Computed values

- AgAuPd3 (No. 12): r2SCAN mean Bader charge (Pd) -0.01 e, mean Bader charge (Ag) 0.20 e, mean Bader charge (Au) -0.17 e
- RuY4Zn3 (No. 47): r2SCAN mean Bader charge (Y) 1.49 e, mean Bader charge (Ru) -2.02 e, mean Bader charge (Zn) -1.32 e
- Ir2La3Pd2Sn4 (No. 71): r2SCAN mean Bader charge (La) 1.59 e, mean Bader charge (Ir) -1.08 e, mean Bader charge (Pd) -1.04 e, mean Bader charge (Sn) -0.13 e
- HoNi2Si2 (I4/mmm): r2SCAN mean Bader charge (Ho) 1.65 e, mean Bader charge (Ni) -0.61 e, mean Bader charge (Si) -0.21 e
- Cu10LaSc (No. 47): r2SCAN mean Bader charge (La) 1.47 e, mean Bader charge (Sc) 1.66 e, mean Bader charge (Cu) -0.31 e
- CaNi4Sc (No. 216): r2SCAN mean Bader charge (Ca) 1.22 e, mean Bader charge (Sc) 1.49 e, mean Bader charge (Ni) -0.68 e
- Pd8CuSi2 (C2/m): r2SCAN mean Bader charge (Pd) -0.30 e, mean Bader charge (Cu) 0.20 e, mean Bader charge (Si) 1.10 e
- IrMgZn (No. 74): r2SCAN mean Bader charge (Mg) 1.61 e, mean Bader charge (Ir) -1.70 e, mean Bader charge (Zn) 0.09 e
- CrMn3O24P6 (No. 146): r2SCAN+U mean Bader charge (Mn) 2.17 e, mean Bader charge (Cr) 2.35 e, mean Bader charge (P) 3.90 e, mean Bader charge (O) -1.34 e
- In5Se (No. 123): r2SCAN mean Bader charge (In) 0.19 e, mean Bader charge (Se) -0.95 e
- Ga4Y (No. 74): r2SCAN mean Bader charge (Y) 1.55 e, mean Bader charge (Ga) -0.39 e
- FeSi3Y (No. 107): r2SCAN mean Bader charge (Y) 1.70 e, mean Bader charge (Fe) -1.01 e, mean Bader charge (Si) -0.23 e